Computed values

| Compound | Symmetry | Theory | Average volume per atom [Å³/atom] |
|---|---|---|---|
| Ti3Nb13 | Pm-3m | r2SCAN meta-GGA | 17.9 |
| In26IrN27 | F-43m | r2SCANh | 15.4 |